Calculated properties

the reaction Ti(N(CH3)2)3Cp(g) + 2 SiH3Cl(g) → TiSi2(s) + CpH(g) + 3 CH3NCH2(g) + 3 H2(g) + 2 HCl(g) was studied in rev-vdW-DF2 (remark: this method missed its lab check, putting depositions too far uphill), where its electronic energy change of the reaction, ΔE equals 5.39 eV, its thermodynamic driving force as ΔG of reaction at 200 °C, each gas at 1 bar equals 0.92 eV, its thermodynamic driving force as ΔG of reaction at 300 °C, each gas at 1 bar equals 0.11 eV and its thermodynamic driving force as ΔG of reaction at 400 °C, each gas at 1 bar equals -0.70 eV.
The Cu$_\text{Zn}$-Na$_\text{Zn}$ associate in wurtzite zinc oxide (P6$_{3}$mc, hexagonal) (charge -1, Cs symmetry) was studied in PBEsol at r2SCAN's lattice, where its interatomic distance d_Na–O from the defect Na, averaged over 4 adjacent O atoms equals 2.203 Å.
HCOO on Ru(10$\bar{1}$5) with 1.2 chd nm⁻² preadsorbed (1.69 nm² cell, chd: 1,3-cyclohexadiene) was studied in rev-vdW-DF2 (remark: this method missed its lab check on clean surfaces; the clean surface's cell may differ in width), where its weakening of adsorption relative to the clean surface (positive if weaker) equals 0.16 eV.
An O atom (bonded to 3 Zr at 2.07 to 2.15 Å; 2.0 Å from the defect's centre; 3.9 Å into the amorphous ZrO2 from the interface) at an O vacancy (charge +2; 5.7 Å into the amorphous ZrO2 from the interface) in a stack of a-ZrO$_{2}$ on a-Al$_{2}$O$_{3}$ was studied in HSE06 ΔSCF (remark: atoms' shifts narrowly missed their lab check; one small model of the interface; includes a wider rearrangement of the stack), where its ΔE$_{B}$(O 1s) referenced to the average line position inside the a-ZrO$_{2}$ layer without the defect equals 0.96 eV.
Within r2SCAN meta-GGA, an O atom (bonded to 3 Ga; 3.90 Å from the defect) at an O vacancy (charge 0; the missing O was bonded to 3 Ga; nearest metals Ga at 1.5 Å, Ga at 1.7 Å, Ga at 2.4 Å, Ga at 3.1 Å and Ga at 3.4 Å) in amorphous ternary oxide containing gallium and zinc in a mole ratio of 5 to 1 (remark: such values missed their lab check; a learned potential made the glass) is found to have a NQCC C_Q for ¹⁷O of 6.22 MHz and a quadrupolar asymmetry parameter η$_{Q}$ of 0.35.
Within r2SCAN meta-GGA, an O atom (bonded to 2 In and 1 Ga; 2.92 Å from the defect) at an O vacancy holding two H (charge 0; as two H on metals; the missing O was bonded to 3 Ga; nearest metals Ga at 1.9 Å, Ga at 2.3 Å, Ga at 2.7 Å, Ga at 3.0 Å and Ga at 3.3 Å) in amorphous ternary oxide containing indium and gallium in a mole ratio of 1 to 2 (remark: not checked against measurements; a learned potential made the glass; includes a lasting rearrangement of the glass; with the core hole its sign may differ) is found to have an O 1s BE shift (initial state only) vs. mean O BE of the defect-free film of -0.29 eV and an initial-state O 1s core-level binding energy shift relative to the same atom in the defect-free structure of -0.28 eV.
Within HSE06 on r2SCAN geometries, an O atom (bonded to 2 In and 1 Ga; 3.09 Å from the defect) at an O vacancy (charge +2; the missing O was bonded to 3 In; nearest metals In at 2.7 Å, In at 2.7 Å, Ga at 2.8 Å, In at 2.9 Å and In at 3.2 Å) in amorphous ternary oxide containing indium and gallium in a mole ratio of 1 to 1 (remark: such values missed their lab check; a learned potential made the glass) is found to have a NQCC C_Q for ¹⁷O of 5.40 MHz.
The band of the rock of CH3 bonded to O (2 modes per cell) at the reacting site before the step OMe* + H* → MeOH (earlier: MeOH dissociates at a bond to H) on bare Rh(111) surface (1.0 nm² cell) was studied in rev-vdW-DF2 (remark: such values missed their lab check in r2SCAN+rVV10), where its intensity-weighted mean harmonic frequency equals 1115 cm⁻¹.
Within r2SCAN+rVV10//rev-vdW-DF2, the reaction Ni(CH3N(CH3)CH2C(CH3)O)(dmap)* → Ni(dmap)* + CH3N(CH3)CH2C(CH3)O* on Al-terminated Ni2Al3(10-11) (dmap: 1-dimethylamino-2-propoxide) (remark: the same calculation in rev-vdW-DF2 missed its lab check; a bond is so stretched that an adsorbate may be little more than its pieces) is found to have an E$_{a}$ from the adsorbed reactant of 0.97 eV.
Vacancy-mediated Re diffusion in ruthenium monosilicide (RuSi) (Pm$\bar{3}$m, cubic) (on Si's site, paired with a vacancy of Si) was studied in optB86b-vdW on r2SCAN geometries (remark: the same calculation in r2SCAN missed its lab check; may not be converged with the cell's size), where its extrinsic diffusion activation energy (fixed vacancy concentration) equals 1.56 eV.
Within r2SCAN + Landauer transport, Ti at the Σ7 (321)[-111] symmetric tilt grain boundary in fcc Ir (substituting for Ir, 3.62 solute atoms per nm²) (remark: this method missed its lab check on pure metals' clean boundaries; the solute hardly binds there; the solute's site lies off the boundary plane; may not be converged) is found to have an additional specific resistance due to the solute of 0.117 fΩ m², a resistance–area product (RA) of 0.872 fΩ m², a mean reflection coefficient for electrons of 63.6 % and a Landauer conductance per unit area of 0.7293 ×10¹⁵ S/m².
Within LAK on r2SCAN geometries, ZnO:Pb (P6₃mc) with [Pb] = 5.9×10²⁰ cm⁻³ (1.39% of Zn sites) (periodic array of neutral dopants, at the undoped r2SCAN lattice, no spin-orbit coupling) (remark: not checked against measurements) is found to have a conduction band velocity normalized to the undoped band's at the level one electron per dopant would reach (corrected for the dopant array's band folding) of 0.95, an unfolded conduction-band spectral weight at the Fermi level expected for one electron per dopant of 88 %, a Pb character of the conduction band at the Fermi level corresponding to one electron per dopant of 2.0 % and a wavefunction weight of the undoped conduction band on the replaced atom, at the nominal Fermi level for one electron per impurity atom of 0.7 %.
Within r2SCAN+rVV10, a surface Al atom (bonded to F and 2 O, and to C of the adsorbate; 1.1 Å below the adsorbate-free surface's top heavy atom) beside reacted CF2 (split into CF (on Al and O) and F (on Al)) on F/a-Al$_{2}$O$_{3}$ at 7.2 F atoms nm⁻² (coverage 0.90 per nm²) (remark: one small patch, and a learned potential made the glass; the surface is metastable, as it has a lower form; other products may be lower) is found to have a bonded Al–F distance of 1.64 Å, a smallest bonded Al–O distance of 1.74 Å, a longest Al–O bond of 1.83 Å and a bond length between surface Al and adsorbate C of 2.05 Å.
Within LDA on r2SCAN+rVV10 geometries, a short-circuited Mo(110)/wurtzite Al$_{0.67}$Sc$_{0.33}$N(0001)/Mo(110) capacitor (8 cation planes thick, ordered alloy with zigzag chains of the rarer cation, bcc Mo strained to fit the film, single domain, with 1/3 O added for each outermost cation at its top interface) (remark: not checked against measurements; an interface reacted; such voltages were far off in lab checks, mostly with the wrong sign) is found to have a built-in voltage (Φ$_{Bn}$,top − Φ$_{Bn}$,bottom)/q at D = 0 of 0.11 V.
Within ωB97M-V/SMD//B3LYP-D4 with no outer waters, aqueous [Ag(C3H2O4)2]³⁻ (linear, singlet, ligand bound by 2 carboxyl O; ligand, in any protonation state: malonate) is found to have a Wiberg bond order of the Ag–O(carboxyl) bond of 0.23.
Ce-substituted Pca2₁ HfO$_{2}$, 12.5% of cation sites ((001) film at -2% biaxial strain, one quasi-random Hf28Ce4O64 cell, single domain, axis 1 the long one and 3 along the polarization as counted from fluorite) was studied in DFT-LDA (remark: not checked against measurements), where its second-order elastic constant C11 equals 448 GPa, its second-order elastic constant C22 equals 411 GPa, its second-order elastic constant C33 equals 435 GPa, its second-order elastic constant C23 equals 167 GPa, its second-order elastic constant C13 equals 165 GPa and its second-order elastic constant C12 equals 205 GPa.
the elementary step AlH$_{3}$(N(CH$_{3}$)$_{3}$)(ads) → AlH$_{3}$(ads) + N(CH$_{3}$)$_{3}$(ads) on Mo(110) bearing a Cl precoverage of 8.0 nm⁻² (1.12 nm² cell) was studied in optB88-vdW//rev-vdW-DF2 (remark: the same calculation in rev-vdW-DF2 missed its lab check on clean surfaces' barriers; the layer rearranges into a higher form than its reference, and a lower one may exist; it may split as it lands; the barrier may be too high, as the path starts above the reactants' lowest state; only an estimate, as no saddle converged), where its E$_{a}$ from the adsorbed reactant equals 2.24 eV.
Within r2SCAN ΔSCF on r2SCAN+rVV10 geometries, an O atom (bonded to 2 Si and Ge of the surface) of reacted O2 (split into O (on Si) and O (on Ge and Si)) on (100)-oriented Si$_{0.5}$Ge$_{0.5}$ with a bare surface (tilted dimers, p(2×2) superstructure) (coverage 0.82 per nm²) (remark: one random arrangement of the alloy; other products may be lower) is found to have an O 1s BE (vs. E$_{vac}$ of the adsorbate-free surface, one-point calibration to experiment) of 536.59 eV.
Within r2SCAN+rVV10, the reaction Mg(C5H5)2(g) + H* → MgC5H5* + C5H6(g) (exchange with a surface group; the molecule's C atom bonds to the surface group's H atom, and the rest of the molecule stays on the surface) at a surface N adatom on InN (0001) growth surface, 2×2, with N adatoms and H surface coverage (1.30 nm² cell) (remark: not checked against measurements; a barrierless path may exist; a higher saddle may lie on the way; the saddle covers only a later part of the step; the saddle covers only part of the step) is found to have an activation energy of the reverse reaction starting from the adsorbed products of 0.31 eV.
Within DFT (PBEsol), in-plane O diffusion in the Σ5 (310)/[001] symmetric tilt GB of BCC W (remark: the same calculation in r2SCAN missed its lab check) is found to have an energy of substitutional O relative to the lowest-energy O configuration there of 1.56 eV and an energy of O in the interstitial position above its ground-state configuration there of 0.00 eV.
A Cd$_\text{Be}$ center in wurtzite beryllium oxide (P6$_{3}$mc, hexagonal) was studied in G0W0 from r2SCAN + r2SCAN relaxation energies (remark: a charge may not be stable; the host's gap may be too narrow; not converged with the cell's size; not checked against measurements), where its (0/-) CTL above the VBM equals 9.00 eV and its (-/2-) CTL above the VBM equals 9.06 eV.
Within r2SCAN with a full core hole, an O atom (neighbours Zn at 1.96 Å (which has 4 O), Zn at 1.98 Å (4 O), In at 2.08 Å (5 O), In at 2.51 Å (6 O)) in a-InGaZnO (In:Ga:Zn = 2:1:3) (defect-free, quenched sample 2, 1 eV broadening, energy scale calibrated to ZnO's measured peak) (remark: not checked against measurements; a learned potential made the glass) is found to have an absolute height of the 1st of 3 peaks in the oxygen K-edge absorption spectrum of 0.93 Mb, a σ$_{abs}$ at O K-edge peak 2 of 3 of 0.88 Mb and a maximum cross-section of the 3rd of 3 peaks in the O K-edge absorption spectrum of 0.39 Mb.
gaseous Zr(SiH3)(NMe2)3 (name: tris(dimethylamido)(silyl)zirconium) was studied in r2SCAN-D4//ωB97X-D3(BJ) (remark: not checked against measurements), where its vertical IE equals 7.22 eV, its adiabatic ionisation energy equals 6.93 eV, its AEA equals 0.16 eV and its anion vertical electron detachment energy (VEDE) equals 0.62 eV.
Within RPBE, palladium diffusion along the CSL heterointerface of Ir(111) and O-terminated low-quartz SiO$_{2}$(0001) (matched at 13:4 surface cells, rotated by 13.9°, SiO2 strained by -0.4% and -0.4%) (remark: the same calculation in r2SCAN missed its lab check; an idealized interface) is found to have an energy of substitutional Pd relative to the lowest-energy Pd configuration there of 0.07 eV, a relative energy of the substitutional Pd–vacancy pair on Ir sites, referenced to the most stable Pd state there of 0.00 eV and a ΔE of the Pd interstitial or interstitialcy vs. the most stable Pd configuration there of 0.64 eV.